DFT results

In2GaAlP4 (space group P3m1), neutral Al-on-P antisite (next to 1 Al and 3 In), 32-atom cell, from the pure elements
functional: DFT-PBEsol
formation energy: 2.73 eV